Simulation summary

crystal, space group, system, theory, remark, conduction-band effective mass [m0], measured
Li3CrO3H3, R3, on the lattice of Li3MoO3H3, r²SCAN, doubtful, 5.56, -
NbI5, P-1, at 4 GPa, HSE06+D3(BJ), doubtful, 1.32, -
Sc2Sr2O5, C2/m, -, PBEsol, -, 0.89, -
Y6WS12, R-3, -, PBEsol, -, 0.69, -
CdNa2Br4, Cmmm, -1.5% uniaxial strain along [001], r²SCAN, -, 0.39, -
Sc2Si4O11, P-1, -, r2SCAN+D3(BJ), -, 1.62, -
Cu2SrO2, I41/amd, "+3% biaxial strain in the (100) plane, other dimensions held", r²SCAN, -, 1.24, -
ordered Ga0.625Al0.375Se0.625S0.375, P3m1, -, rev-vdW-DF2, -, 0.53, -
Cu2Mo2O7, P-1, -, HSE06, doubtful, 2.41, -
chalcopyrite GaAgSe2, I-42d, +1.5% shear strain between [110] and [001], HSE06, -, 0.12, -
vacancy-ordered double perovskite SnRb2Cl6, -, -, PBEsol, -, 0.47, -
C2F3N, P21/c, at 1.5 GPa, r2SCAN+D3(BJ), doubtful, 2.78, -
Ti3Ni3Ge2Si, Imm2, -, PBEsol, doubtful, 0.88, -
In2HfBr2I4, C2/m, -, HSE06, doubtful, 1.05, -
AlSbSe, Cm, -, r2SCAN+rVV10, -, 0.55, -
Rh2O3(II)-type In2O3, -, -, r²SCAN, -, 0.17, "In2O3 (cubic, Ia-3): electron mass = 0.3 m_e"
Sc2LuLa3O9, P3m1, -2% biaxial strain in the (0001) plane, MS0, -, 1.70, -
PbCdMg2SeTe3, Pm, -, AM05, -, 0.25, -
CH3F2NOS, P-1, at 0.5 GPa, r2SCAN+D4, -, 1.07, -
CdSiP2 chalcopyrite, -, +0.75% biaxial strain in the (001) plane, LDA, -, 0.34, -
TaAgO3, Pm-3m, on the lattice of KTaO3, HSE06, doubtful, 0.42, -
ordered As2S1.5Te1.5, -, "two-dimensional crystal, -3% biaxial strain in its plane", LDA, -, 0.24, -
R-Nb2O5, -, -, rev-vdW-DF2, -, 0.64, Nb2O5 (phase not stated): electron mass = 3 m_e (density-of-states)
NbK3O4, I-42m, -, PBEsol, -, 0.64, -